Simulation summary

With HSE, we obtain for Co on La's site in hexagonal La2O3 in P-3m1 (in its lowest form at each charge) (remark: the supercell may bias an open shell's anisotropy; not checked against measurements) a formation energy sensitivity to equibiaxial tensile strain in the (001) plane for the defect with charge 0, ∂E_form/∂ε of 168 meV/%, a lowest slope of formation energy vs. tensile strain among defect orientations, uniaxial stress along [100], charge 0 of 19 meV/% and a strain derivative of the defect formation energy for uniaxial stress along [100] (tensile strain positive), charge state 0, maximum over defect orientations of 34 meV/%.

With transition-state theory on ωB97M-V//r²SCAN+rVV10, we obtain for the etch step (*Ge)2(*GeH)SiF + HF(g) → (*Ge)(*GeH)SiF2 + *GeH (HF breaking the Si-Ge back bond; Ge in place of three of the site's Si neighbours) on H-terminated Si(100)-(2×1), one H per dimer atom (1.18 nm² cell) (remark: r2SCAN+rVV10 missed its lab check on barriers) a log10 r (r in s⁻¹ per free site) from the gas phase at 1 Torr, 25 °C of -18.3, a log10 r (r in s⁻¹ per free site) from the gas phase at 1 Torr, 250 °C of -9.2, a log10 r (r in s⁻¹ per free site) from the gas phase at 1 Torr, 600 °C of -4.2, a lg(k/s⁻¹) at 25 °C, reactant already adsorbed of -14.3, a lg(k/s⁻¹) at 250 °C, reactant already adsorbed of -2.9 and a lg(k/s⁻¹) at 600 °C, reactant already adsorbed of 3.1.

With HSE06-D3(BJ)//r²SCAN+rVV10, we obtain for the reaction Al* + 3 F* + CH4(g) → Al vacancy + AlF2(CH3)(g) + HF(g) at a top Al atom (originally bonded to 2 O and 2 F) on non-crystalline Al2O3 with 7.2 F atoms per square nanometre (1.11 nm² cell) (remark: r2SCAN+rVV10 missed its lab check on which materials etch; one patch of a glass that a learned potential made; the surface is metastable, as it has a lower form) a ΔE_rxn per atom removed (overall reaction) of 4.84 eV.

With scalar-relativistic r²SCAN, we obtain for an isolated pair of neutral Pd and Au atoms (lowest electronic state found, classical scattering by the repulsive part of the potential, by centre-of-mass energy) (remark: not checked against measurements) a transport cross section at 100 eV of 5.43 Å², a transport cross section at 300 eV of 3.57 Å², a transport cross section at 1000 eV of 2.08 Å² and a transport cross section at 3000 eV of 1.18 Å².

Calculations on SiH(GeH3)(SiH3)-SiH3(aq) (before any attack on the bond shown by the dash) with ωB97M-V/SMD//B3LYP-D4 yield a Si-Si WBO (bond to leaving group) of 1, an IAO charge on the central Si atom of 0.04 e, an IAO atomic charge on the departing Si atom of 0.41 e, an orbital energy of the HOMO of -9.611 eV and an E_LUMO (possibly a diffuse state) of 1.115 eV.

Calculations on the conversion of adsorbed MoCl4 and adsorbed silicon into adsorbed MoCl3 and adsorbed SiCl on Mo(321) with harmonic transition-state theory on optB88-vdW//rev-vdW-DF2 (remark: the same calculation in rev-vdW-DF2 missed its lab check on barriers; close to its periodic image, so may depend on the cell's size; a reactant or product has no intact minimum) yield a log10(kf/s⁻¹) at 200 °C, per site at unit coverages of -2.9, a log10(kf/s⁻¹) at 300 °C, per site at unit coverages of -0.2 and a log10(kf/s⁻¹) at 400 °C, per site at unit coverages of 1.7.

With r²SCAN, we obtain for an In atom (bonded to 6 O; 3.53 Å from the defect) at interstitial H (charge -1; as H on metal; nearest metals Ga at 1.6 Å, Ga at 2.2 Å, In at 2.2 Å, Ga at 2.8 Å and Zn at 3.0 Å) in InGaZnO4 quenched into the amorphous state at 270 K ps⁻¹ (remark: such values missed their lab check, which had only other elements; a learned potential made the glass; usually not the lowest form at this charge) a ¹¹⁵In nuclear quadrupole coupling constant (C_Q) of 229 MHz and a quadrupolar asymmetry parameter ηQ of 0.67.

Calculations on a vacancy of O in cubic Y2O3 in Ia-3 (charge -1, spin 1/2, about C1 symmetry, nucleus: O with 4 Y at 2.21 to 2.33 Å, 2.33 Å from the atom with the most spin) with r²SCAN on HSE06 geometries (remark: in a test radical the isotropic part was over 25% off the all-electron value) yield a ¹⁷O Fermi contact term of -10.6 MHz and an anisotropic part b of the ¹⁷O hyperfine interaction (A∥ = a_iso + 2b) of -2.82 MHz.

Calculations on the gas-phase ion-pair formation e⁻ + ZrCpF3 → ZrCpF2⁺ + F⁻ + e⁻ with r²SCAN-D4//ωB97X-D3(BJ) (remark: not checked against measurements) yield a thermodynamic threshold energy at 0 K of 9.95 eV.

Calculations on the reaction cyclo[C(CH3)CH2CH2CH2CH]* → cyclo[C(CH3)CH2CH2CHCH]* + H* on Ir(211) with rev-vdW-DF2 yield a carbon-hydrogen distance in the activated complex (bond being broken) of 1.46 Å, an imaginary frequency of the transition state (magnitude, rigid slab) of 715 1/cm, a net atomic Bader charges summed over the adsorbate in the transition state of 0.03 e and a change in forward activation energy on including zero-point energy of -0.10 eV.

With r²SCAN with HSE06 band edges, we obtain for Hf on Al's site in wurtzite AlN in P63mc (remark: a further charge may be stable; this method missed its lab check) a highest stable defect charge state of 1 e and a lowest thermodynamically stable charge state of 0.00 e.

Calculations on CH2C adsorbed on the Si-terminated NbSi2(10-12) surface with rev-vdW-DF2 yield a shortest C–Si bond length between adsorbate and surface of 1.81 Å, a shortest C–Nb bond length between adsorbate and surface of 2.23 Å, a C–C bond length in the adsorbate of 1.41 Å and a C-H bond length of the adsorbed species of 1.10 Å.

With HSE, we obtain for C on O's site in monoclinic ZrO2 in P21/c (charge +2, spin 1, on the O site with 3 Zr at a mean 2.09 Å, about C1 symmetry, nucleus: Zr with 6 O at 2.09 to 2.26 Å and 1 C at 2.37 Å, 2.37 Å from the atom with the most spin) (remark: this charge is never the stable one; the ground state is unsure) an atomic f spin population ρf (PAW sphere) of 0.002 electrons.

With ωB97X-D3(BJ), we obtain for gaseous GeMe3(NC4H8) (name: trimethyl(pyrrolidino)germane) a maximum C-Ge-N angle of 111 deg.

Calculations on an F atom (bonded to Hf of the surface) of reacted ClF3 (split into ClF (on O) and 2 × F (on Hf)) on bare m-HfO2(-111) surface (coverage 0.76 per nm²) with r²SCAN+rVV10 (remark: other products may be lower) yield an interatomic distance of the F-Hf bond (adsorbate to substrate) of 1.99 Å and a z − z(top heavy atom of the adsorbate-free surface) of 0.7 Å.

Calculations on an O atom (bonded to 1 In, 2 Ga and 1 Zn; 2.90 Å from the defect) at an O vacancy (charge 0; the missing O was bonded to 2 In and 1 Zn; nearest metals Zn at 1.7 Å, In at 1.9 Å, In at 2.1 Å, In at 3.3 Å and Zn at 3.5 Å) in a-In–Ga–Zn–O with cation ratio In:Ga:Zn = 2:1:3 with r²SCAN (remark: not checked against measurements; a learned potential made the glass; it may ionize in a larger cell; with the core hole its sign may differ) yield a ΔEB(O 1s, initial state) with respect to the pristine-film O average of 0.48 eV and a ΔEB(O 1s, initial state) with respect to the same site in the defect-free cell of 0.03 eV.